DFT results

Compound & Space group & Case & Method & Remark & Result \\
\hline
ordered Ge$_{0.25}$Si$_{0.75}$ & No. 115 & vanadium-on-Si substitution, ordered alloy, Wyckoff position 2g with 2 Si and 2 Ge neighbors at an average distance of 2.38 Å & DD-RSH-CAM & may be too deep; less sure for a partly filled d or f shell; this method missed its lab check & acceptor level (0/-) above E$_v$ 0.26 eV; acceptor level (0/-) below E$_c$ 0.63 eV \\
adatom of H on free-standing monolayer MoS2 (2H) under 2% biaxial tension & - & - & dielectric-dependent range-separated hybrid r2SCAN & a charge is only barely stable; such values missed their lab check & acceptor level (0/-) above E$_v$ 2.17 eV; acceptor level (0/-) below E$_c$ 0.06 eV; (0/-1) charge transition level relative to the vacuum level -4.33 eV \\